Calculated properties

Formula, Case, Method, Remark, "IR band strength gained per cell, quoted for a single line with the same peak height [km/mol]"
α-quartz SiO2(10-10) covered with vicinal silanols at a density of 7.6 nm⁻², "gain peak (mostly the antisymmetric C-H stretch of CH3 bonded to Si) in the infrared difference spectrum (after less before, reacting groups only, field normal to the surface, 20 cm-1 line width) of the step O-H* + SiMe3(NMe2) → O-SiMe3* + HNMe2, 1.3 nm² supercell", r2SCAN+rVV10, not checked against measurements; the product may have lower forms, 8.7